Computed values

- LaNbO4 (I41/a), +0.8% biaxial strain in the (001) plane: r2SCAN E(ε) − E(0) 1.403 meV/atom, mean biaxial stress (tension positive) 1.953 GPa
- Sr4Br7Cl (P-43m, no. 215): r2SCAN density 3.939 g cm⁻³, ⟨dNN⟩ 3.173 Å, unit-cell parameter a 7.359 Å, mean Cl–neighbor distance (4 nearest neighbors) 3.144 Å, mean Br–neighbor distance (4 nearest neighbors) 3.193 Å